Calculated properties

| crystal | space group | system | theory | remark | result |
|---|---|---|---|---|---|
| Ag5Cu4 | I4/mmm | Ni substituting for Cu (8-fold site), 12.5% Ni | DFT-r2SCAN | - | unit-cell edge length a 2.854 angstrom; cell length c 32.33 angstrom; average distance from the impurity site to the 8 nearest atoms 2.445 angstrom; volume change per atom -0.539 % |
| MoRb2KSe4 | I-42m | - | DFT-PBEsol | doubtful: the cell and its end members may not have kept one structure | mixing enthalpy with respect to I-43m K3MoSe4 and I-43m Rb3MoSe4 0.362 meV per atom |
| Zr6CoAs2 | P31m | neutral As vacancy, 27-atom cell | AM05 | - | electronic density of states near the Fermi level (within about 0.4 eV) 1.000 states/eV per atom |
| PtNbSi | Pnma | (001) surface, slab thickness = 7.4 Å | DFT-r2SCAN | - | mean nearest-neighbour (NN) spacing 2.492 angstrom; z_max − z_min of the slab's atomic positions 5.859 angstrom; minimum interatomic distance 2.388 angstrom |
| Ni4PdPt | F-43m | neutral Ni vacancy (VNi), 24 atoms per supercell | PBEsol+DMFT | - | maximum dynamically screened moment of a d shell in the paramagnetic state 0.615 μB; maximum instantaneous local moment of a d shell 1.051 μB |
| Ba2HfO4 | I4/mmm | Ta substituting for Hf, 1 in 5 | WC | doubtful: the moment doesn't fit the electron count, so bands are partly filled on this k-mesh | net spin magnetic moment per cell 0.531 μB; highest spin magnetic moment among all atomic sites 0.189 μB |
| BiPtLa | P63mc | neutral La vacancy (VLa), 54-atom supercell, elemental reference states | DFT-HSE06 | doubtful: it includes the strain energy of another functional's geometry | formation energy E_f 3.9 eV |
| NbRuP | Pnma | - | HSEsol | - | calculated E_gap 0.0 eV |
| ZnAgSr2 | Amm2 | - | PET-OMAD-S (machine-learned potential) | - | volume per atom 30 Å³ per atom |
| Ru3TaTi2 | Cmmm | (010) surface, slab thickness = 6.5 Å | DFT-r2SCAN | - | WF 4.5 eV |
| Ag2Ba8AsP | C2/m | - | DFT-r2SCAN | - | ΔE_f -0.6 eV per atom |
| wurtzite BeO | P63mc | O-site Si (SiO), 1 out of 24 | LAK | - | net spin magnetic moment per cell 2 μB; highest spin magnetic moment among all atomic sites 0.555 μB |